First-principles data

With rev-vdW-DF2, we obtain for the band of the antisymmetric Si-O stretch of OH bonded to Si (one mode per cell) at the reacting site after the step Si-O-H* + HfCl4 → Si-O-HfCl3* + HCl (earlier: SiCl4 binds at O-H and loses Cl as HCl, then H2O replaces the grafted group's Cl with OH, releasing HCl (three times)) on α-cristobalite SiO₂(101) surface with 4.9 single silanol groups per nm² (simulation cell of 1.6 nm²) (remark: such values missed their lab check in r2SCAN+rVV10; the product may have lower forms) a harmonic wavenumber of 948 cm-1.